## AlN (aluminium nitride), C on the N site, charge +1, spin 1, about C1 symmetry, nucleus: Al with 3 N at 1.84 to 1.87 Å and 1 C at 2.06 Å, 2.06 Å from the atom with the most spin
HSE06 results
remark: the isotropic part lacks core polarization
isotropic ²⁷Al hyperfine coupling a: -7.48 MHz
axial ²⁷Al hyperfine coupling b (A∥ = a + 2b): 7.28 MHz

## (2×2) phase of fcc-site O on Ir(111) at 1/4 ML coverage, surface Ir atom (bonded to 9 Ir, and to Si of the adsorbate; 1.2 Å below the adsorbate-free surface's top heavy atom) beside reacted SiHCl3 (split into Cl2Si (on Ir and O), H (on O) and Cl (on Ir)), coverage 0.98 × 10¹⁴ cm⁻²
r²SCAN on r²SCAN+rVV10 geometries results
remark: other products may be lower
Bader charge of Ir (ground state): -0.56 e
Bader charge of Ir (with the core hole, counting its charge): -0.68 e